## freestanding (011)-oriented nonpolar Pbcn ZrO2 thin film with a thickness of 8 cation layers, 5.0 x 5.6 x 5.2 Å reference cell for hkl, uncovered surfaces
LDA on r²SCAN+rVV10 geometries results
remark: not checked against measurements; the Pbcn crystal isn't quite a minimum; it may have no barrier to the lower form; only metastable
surface formation energy (mean of both faces): 1.64 J m-2

## Cu (space group Fm-3m, cubic), Ir_Cu-H_i pair, supercell, N_sites = 108
RPBE on rescaled r²SCAN geometries results
remark: not checked against measurements
maximum binding energy among the configurations examined (attraction positive): 0.196 eV

## SnCl4/c-TaN(100), clean surface, distorted, molecularly adsorbed at 0.65 per nm²
r²SCAN+rVV10 results
remark: partly dissociated, with a bond stretched by over 18%; the thin slab distorts; the surface is metastable, as it has a lower form; at best metastable, as a reacted form is lower in r2SCAN+rVV10
shortest bond length between an Cl atom of the adsorbate and an Ta atom of the surface: 2.50 Å
shortest bond length between an Sn atom of the adsorbate and an N atom of the surface: 2.23 Å
largest change in Sn-Cl bond length on adsorption: 0.465 Å

## interstitial H near the interface of SiO2 on relaxed Si0.25Ge0.75(001), 2.8 Å from interface 2 in a-SiO2, bonded to 1 Ge for q = +1 and to 1 H for q = -1
r²SCAN results
remark: one site in one model; shallow levels aren't counted; the defect moves or rebonds away from this site
lowest-energy charge state with the Fermi level at the Si0.25Ge0.75 valence band edge: 0.00 e
equilibrium charge state with E_F at the conduction band edge of Si0.25Ge0.75: -1 e

## ordered GeSe0.25S0.75 (space group P-1, triclinic), substitutional I impurity at the S site, ordered alloy, Wyckoff position 2i, coordinated by 3 Ge at an average distance of 2.43 Å
HSE results
remark: a further charge may be stable; this method missed its lab check
q_max (stable charge states): 1 e
lowest stable charge state: 0.00 e

## zinc-blende Si0.5Ge0.5 (space group F-43m, cubic), substitutional Ag impurity at the Si site, an ordered alloy, charge -2, spin 1/2, about C1 symmetry, nucleus: Ge with 3 Si at 2.36 to 2.40 Å and 1 Ag at 2.46 Å, 3.93 Å from the atom with the most spin
HSE results
remark: the isotropic part lacks core polarization
⁷³Ge A-tensor principal component with the smallest absolute value: -28.3 MHz
intermediate-magnitude principal value of the ⁷³Ge hyperfine tensor: -28.8 MHz
⁷³Ge principal hyperfine coupling constant (largest in magnitude): -42.9 MHz

## Hf0.5Zr0.5O2 with the antipolar Pbca structure, epitaxial constraint: polar phase (011), biaxial strain +1%, orientation of lowest energy for this phase, 1 SQS, Hf16Zr16O64
r²SCAN+rVV10 results
remark: not checked against measurements
total energy relative to the ferroelectric orthorhombic (Pca2_1) film: -11.7 meV per formula unit

## amorphous In-Ga-Zn oxide (In:Ga:Zn = 2:3:1), Zn atom (neighbours O at 1.96, 2.06, 2.12 and 2.22 Å; H at 1.73 Å; nearest metal In at 2.87 Å; 1.73 Å from the defect) at an O vacancy with one H 2.3 Å away (charge 0; as H on metal; the missing O was bonded to 2 In and 1 Ga; the metals nearest to the vacant site are Ga at 1.6 Å, In at 1.9 Å, In at 3.3 Å, In at 3.4 Å and Ga at 3.6 Å)
r²SCAN results
remark: a learned potential made the glass; this form is never the stable one in HSE06
site-projected s spin magnetisation (PAW sphere): 0.002 electrons
on-site p spin magnetisation within the PAW radius: 0.002 electrons
d-projected spin population within the atomic PAW sphere: 0.003 electrons